Computed values

Q: What does DFT-PBE give for a neutral Si monovacancy in Lu2Si2O7 (C2/m) (33 atoms/cell)?
A: The average outward relaxation of the first-neighbor shell around the defect is 0.140 Å and the largest displacement magnitude among host-lattice atoms is 0.476 Å.

Q: What does PBE+D3(BJ) give for a neutral Se vacancy (site 3 of 3) in Mo2Se3Te (P3m1) (24-atom cell)?
A: The average outward relaxation of the first-neighbor shell around the defect is -0.056 Å and the largest displacement magnitude among host-lattice atoms is 0.072 Å.

Task: estimate the DFT-PBEsol result for a neutral Ta vacancy in AgTaO3 (R-3c) (40-atom cell).
Answer: average outward relaxation of the first-neighbor shell around the defect 0.167 Å and largest displacement magnitude among host-lattice atoms 0.995 Å

Q: What does DFT-PBE give for a neutral Hf monovacancy in HfCoNiSi2 (I-4m2) (25 atoms/cell)?
A: The average outward relaxation of the first-neighbor shell around the defect is -0.002 Å and the largest displacement magnitude among host-lattice atoms is 0.068 Å.

Task: estimate the DFT-PBE result for a neutral Hg monovacancy (site 3 of 3) in Cd3Hg3Se2Te4 (P3m1) (36 atoms/cell).
Answer: average outward relaxation of the first-neighbor shell around the defect -0.292 Å and largest displacement magnitude among host-lattice atoms 0.310 Å

Task: estimate the DFT-PBE result for neutral antisite Mo on the Al sublattice (next to 10 Al and 2 Mo) in MoAl5 (R-3c) (48 atoms/cell).
Answer: average outward relaxation of the first-neighbor shell around the defect -0.031 Å and largest displacement magnitude among host-lattice atoms 0.126 Å

Q: What does DFT-PBE give for a neutral Ge monovacancy (site 12 of 13) in ordered Ge0.8125Si0.1875 (Cm) (32 atoms/cell)?
A: The average outward relaxation of the first-neighbor shell around the defect is -0.609 Å and the largest displacement magnitude among host-lattice atoms is 2.241 Å.

Task: estimate the DFT-PBEsol result for neutral antisite Si on the Ge sublattice in ordered Si0.5Ge0.5 (Pmma) (biaxially strained by -1.2% in the (100) plane ({110} in cubic notation), cell of 32 atoms).
Answer: average outward relaxation of the first-neighbor shell around the defect -0.039 Å and largest displacement magnitude among host-lattice atoms 0.040 Å